First-principles data

Formula & Symmetry & Method & Remark & CBM effective mass [m0] \\
\hline
monoclinic Fe$_2$Sr$_2$NaN$_3$ & C2/c, No. 15 & PBEsol & doubtful: the gap is so narrow that the bands may be inverted & 2.45 \\